Calculated properties

PBE run on CuMnS₂ in Pna2₁ finished: formation enthalpy = -0.4 eV/atom
r²SCAN run on Ti₃Ru₃BeGe₂ in P6̄2m finished: mean atomic volume = 14 Å³ per atom
r2SCAN+rVV10 run on Cs₃CuS₂ in R3̄c finished: formation enthalpy = -1.1 eV/atom
r²SCAN run on K₂TiP₂ in Ibam finished: clamped-ion permittivity ε∞ computed with the r2SCAN functional = 7.07